## SnMg₄SiO₈ [P3m1], neutral native Sn interstitial, 42-atom cell
evGW@r2SCAN results
calculated maximum bandgap in the neighbourhood of the Fermi energy: 4.721 eV
calculated ε(lowest unoccupied) − ε(highest occupied): 4.721 eV

## In₂BaSb [P4mm]
DFT (r2SCAN) results
unit-cell edge length a: 4.594 Å
lattice parameter c: 6.442 Å

## AuIn₃Ag₁₂ [Fmm2]
DFT (r2SCAN) results
enthalpy of formation: -0.05 eV/atom

## Au₂Ca₃Sr₄ [C2/m]
DFT-PBEsol results
density of electronic states g(E) within roughly 0.2 eV on either side of the Fermi level: 0.957 states/eV per atom
polycrystalline shear modulus in the Voigt-Reuss-Hill approximation: 7.78 GPa
E_Hill: 20.82 GPa
Poisson's ratio νH in the Hill approximation: 0.338
longitudinal sound velocity vl (polycrystalline): 2.744 km s⁻¹
isotropic aggregate VS: 1.359 km s⁻¹